crystal	space group	method	result
Rb2Hg2CdSe4	#12	r2SCAN+rVV10	formation energy -0.77 eV per atom
Ca2ZnGa6	#12	DFT-r2SCAN	field gradient Vzz (Ca) -0.31 ×10²¹ V/m²; field gradient's asymmetry (Ca) 0.98; quadrupole coupling size (Ca) 0.310 MHz; highest NQR line (Ca) 0.060 MHz